Calculated properties

## a-InGaZnO₄ at a low density of 4.75 g/cm³, O atom (bonded to 1 In, 1 Ga and 2 Zn at 1.93 to 2.15 Å), defect-free, quenched sample 4
r2SCAN with semicore states results
remark: such values missed their lab check; a learned potential made the glass
quadrupole coupling C_Q of ¹⁷O: 1.92 MHz